Computed values

the reaction Ru(Me-amd)2(CO)2* → Ru(Me-amd)2(CO)* + CO* on Al-terminated RuAl(100) precovered with 14.9 Al per nm² (1.61 nm² cell, Me-amd: N,N'-dimethylacetamidinate) was studied in rev-vdW-DF2 (remark: this method missed its lab check on clean surfaces' barriers; the saddle has no imaginary mode on a rigid slab; the surface itself rearranges; the layer is metastable; an earlier saddle may be higher; it binds differently on the clean surface), where its change in apparent activation energy relative to the clean surface, both measured from the gas phase equals -0.12 eV.

wurtzite Al0.75Sc0.25N with zirconium substituted on 6.25% of cation sites and a compensating cation-vacancy concentration of 2.08% of cation sites ((0001) thin film, in-plane biaxial strain +1%, one Al32Sc12Zr3N48 quasirandom supercell, homogeneous ferroelectric switching along the path through the planar h-BN-like configuration) was studied in r2SCAN+rVV10, where its volume per cation at the transition state equals 21.12 Å3, its c/a at the transition state equals 1.347 and its calculated bandgap energy (at the transition state) equals 1.92 eV.

Within TASK on r2SCAN geometries, carbon-doped AlSb (F-43m) with a dopant concentration of 2.7×10²⁰ atoms/cm³ (1.56% of the aluminum replaced) (ordered doping with neutral centers, lattice parameters constrained to undoped r2SCAN+rVV10 values, excluding spin-orbit coupling) (remark: not checked against measurements) is found to have an energy of the L-point electron valley measured from the conduction-band edge, without doping of 0.373 eV, a conduction valley offset ΔEΓ from the band edge (undoped host) of 0.956 eV and a shift of the Γ-point conduction band valley relative to EC after doping of 0.031 eV.

H loss from cyclo[CH2CH2CH2CH2CH2CH2CHCH]* to the surface, giving cyclo[CH2CH2CH2CHCH2CH2CHCH]* + H*, on Ir(100) was studied in rev-vdW-DF2 (remark: not checked against measurements), where its reaction energy relative to isolated adsorbed species, without coadsorbate interactions equals -0.20 eV.

Within LAK on r2SCAN geometries, the metal with the most spin at an O vacancy (charge +1) in amorphous indium gallium zinc oxide with an atomic ratio of In:Ga:Zn = 10:1:1 (remark: not checked against measurements; a learned potential made the glass; the isotropic part lacks core polarization; such forms are almost never the stable ones; most sites may ionize in a larger cell; some sites ionize in HSE06) is found to have a mean ¹¹⁵In Fermi-contact coupling over 8 sites that are In of 3112 MHz, a ¹¹⁵In contact hyperfine constant (min over sites where that atom is In, N = 8) of 1476 MHz, an A_iso(¹¹⁵In) (max. of 8 sites where that metal is In) of 4710 MHz, a 1σ scatter of the indium-115 isotropic hyperfine interaction over 8 sites where that metal is In of 1120 MHz and a ¹¹⁵In Fermi-contact hyperfine coupling, mean of the 4 sites with 4 bonded O of 2681 MHz.

An In atom (bonded to 6 O at 2.12 to 2.29 Å) in amorphous In-Ga oxide (In:Ga = 2:1) (defect-free, quenched sample 7) was studied in r2SCAN with semicore states (remark: such values missed their lab check, which had only other elements; a learned potential made the glass), where its quadrupole coupling constant C_Q of ¹¹⁵In equals 149 MHz.

Oxygen in an interstitial position neighboring substitutional phosphorus on the germanium site (O_i–P_Ge) in zinc blende Si0.5Ge0.5 [No. 216] (an ordered alloy, charge 0, spin 1/2, about Cs symmetry, nucleus: O with 1 P at 1.59 Å and 1 Si at 1.64 Å, part of the defect, 1.59 Å from the atom with the most spin) was studied in HSE06 (remark: this charge is never the stable one; probably depends on the cell's size; sensitive to the k-mesh), where its principal component of A(¹⁷O) with the smallest absolute value equals -34.3 MHz, its intermediate-magnitude principal value of the ¹⁷O hyperfine tensor equals -34.3 MHz, its ¹⁷O A-tensor eigenvalue of largest magnitude equals -34.8 MHz and its core-polarization contribution to the ¹⁷O isotropic hyperfine coupling constant equals -1.01 MHz.

Within r2SCAN, an O atom (bonded to 3 In and 1 Ga; 2.46 Å from the defect) at an O vacancy with one H 3.7 Å away (charge -1; as H on metal; the missing O was bonded to 4 In; the metals nearest to the vacant site are Ga at 1.7 Å, In at 1.7 Å, In at 1.8 Å, In at 3.2 Å and Zn at 3.6 Å) in amorphous indium gallium zinc oxide with an atomic ratio of In:Ga:Zn = 4:1:1 (remark: not checked against measurements; a learned potential made the glass; it may ionize in a larger cell; metals trap two of the electrons, and in HSE06 such forms are almost never as stable as charge +1; without the cell's charged background, about 0.2 eV higher per unit of positive charge; with the core hole its sign may differ) is found to have an initial-state chemical shift of the O 1s binding energy from its mean in the defect-free film of 0.07 eV and an O 1s binding energy shift in the initial-state approximation, relative to the same atom without the defect of -0.26 eV.